Calculated properties

We ran HSE06 on alpha-MnS [#225] and found that its calculated VBM–CBM gap is 2.82 eV.